First-principles data

Zr₂Ni₂In (P4₂/mnm, No. 136) | r2SCAN | heat of formation -0.55 eV atom⁻¹
AuGa₂Cl₈ (C2/m, No. 12) | r²SCAN+rVV10 | calculated band gap 0.85 eV
Ti₃Ni₂Pd₂As₄ (Pm, No. 6) | r2SCAN | As 4s PDOS per atom integrated over occupied states 1.6 | DOS-weighted average of E − EF over occupied As 4s states -12.22 eV | As 4p PDOS per atom integrated over occupied states 3.8 | DOS-weighted average of E − EF over occupied As 4p states -4.36 eV
NiGeF₆ (P-31c, No. 163) | r²SCAN+U | average Bader charge of Ni 1.56 e | average Bader charge of Ge 2.82 e | average Bader charge of F -0.73 e